Calculated properties

Within r²SCAN, a Zn atom (bonded to 4 O; 3.85 Å from the defect) at an O vacancy holding one H (charge +1; as H on metal; the missing O was bonded to 2 In and 1 Ga; nearest metals Ga at 1.8 Å, In at 2.0 Å, In at 2.4 Å, Zn at 3.2 Å and Zn at 3.3 Å) in a-InGaZnO4 cooled at a rate of 3 × 10¹² K/s (remark: not checked against measurements; a learned potential made the glass; without the cell's charged background, about 0.2 eV higher per unit of positive charge; with the core hole its sign may differ) is found to have an initial-state Zn 1s binding-energy shift (relative to its element's mean in the defect-free film) of 0.49 eV and an initial-state Zn 1s binding-energy shift (relative to the same atom without the defect) of 0.03 eV.